DFT results

- monoclinic HfO2 (P21/c), Te on O's site, charge +1, spin 1/2, on the O site with 3 Hf at a mean 2.08 Å, about C1 symmetry, nucleus: O with 4 Hf at 2.17 to 2.26 Å, 2.85 Å from the atom with the most spin: HSE (remark: this charge is never the stable one) isotropic ¹⁷O hyperfine coupling a -31.9 MHz, axial ¹⁷O hyperfine coupling b (A∥ = a + 2b) -7.96 MHz, quadrupole coupling eQVzz/h of ¹⁷O -0.64 MHz, field-gradient asymmetry η 0.85, net spin on the atom (in its Voronoi cell) 0.061 electrons, net s spin on the atom (in its PAW sphere) 0.004 electrons
- α-Al2O3 (R-3c), Cl on O's site next to Zr on Al's site, charge 0, spin 1, about C1 symmetry, nucleus: O with 3 Al at 1.79 to 1.90 Å and 1 Zr at 2.11 Å, 2.11 Å from the atom with the most spin: DD-PBE0 on HSE06 geometries (remark: the ground state is unsure) isotropic ¹⁷O hyperfine coupling a 0.10 MHz, axial ¹⁷O hyperfine coupling b (A∥ = a + 2b) -2.84 MHz, quadrupole coupling eQVzz/h of ¹⁷O 2.31 MHz, net spin on the atom (in its Voronoi cell) 0.088 electrons